{"formula": "Tl₂TeOF₄", "sg": "#63", "xc": "r²SCAN+rVV10 shifted to the HSE06 gap", "optical absorption edge at 1 μm⁻¹ (direct transitions only) [eV]": 4.60, "calculated absorption onset energy minus bandgap [eV]": 0.09, "optical absorption edge at 10 μm⁻¹ (direct transitions only) [eV]": 5.00, "direct contribution to the absorption coefficient at 589 nm [per μm]": 0.00, "ideal solar cell efficiency for a 0.5 μm thick absorber with direct absorption only [%]": 0.0}